Computed values

| Crystal | Space group | System | Theory | Remark | Work function [eV] |
|---|---|---|---|---|---|
| CaMgGa3 | I-4m2, #119 | (100) face, 6.3-Å-thick slab | r2SCAN+D4 | doubtful: the cells may differ in a second way, such as a distortion that only some of them made, so their differences needn't come from the stated change | 3.99 |
| Hf2AlSi2 | Immm | (100) surface, 3.8 Å film | HISS | doubtful: the cells may differ in a second way, such as a distortion that only some of them made, so their differences needn't come from the stated change | 4.63 |
| Zr2IrZn | P21/m | (010) surface, 6.5 Å film | optB88-vdW | - | 3.36 |
| MgYSc | P4/nmm, #129 | (100) face, 6.7-Å-thick slab | PBEsol | - | 3.24 |
| Heusler Rh2NiSn | - | (110) face, 4.3-Å-thick slab | PBEsol | - | 4.75 |
| La4YSe5 | I4/mmm | (110) surface, 6.0 Å film | r²SCAN | - | 2.67 |
| LaPdCuGa | R3m | (11-20) surface, 8.7 Å film | HSE12s | - | 3.70 |
| YScAs | P4/nmm, #129 | (100) face, 8.1-Å-thick slab | PBEsol | - | 3.40 |
| TiW2 | I4/mmm | (110) surface, 11.1 Å film | LDA | - | 4.95 |
| Y5CuGa4 | P4/mmm | (101) surface, 13.7 Å film | HSE06 | - | 3.50 |
| MgRh3In2 | P-3m1, #164 | (10-10) face, 3.9-Å-thick slab | PBEsol | - | 4.59 |
| Y5PtZn4 | P4/mmm | (101) surface, 6.9 Å film | PBEsol | - | 3.44 |
| Sr2Au | Pnnm, #58 | (001) face, 4.5-Å-thick slab | optB88-vdW | - | 2.95 |
| MnCoS2 | P-4m2, #115 | 2D form, 2-layer | LDA | - | 5.10 |
| Nb6Cr7 | R-3m, #166 | (10-11) face, 8.3-Å-thick slab | HSE06 | - | 3.87 |
| Sr6PtBi2 | P-62m | (10-10) surface, 15.2 Å film | PBEsol | - | 2.60 |